r2SCAN + spin-orbit coupling run on Rb2CaGeI6 [Fm-3m, No. 225] finished: valence spin splitting = 0.00 meV, valence spin splitting coefficient α = 0.00 eV Å, conduction spin splitting = 0.00 meV, conduction spin splitting coefficient α = 0.00 eV Å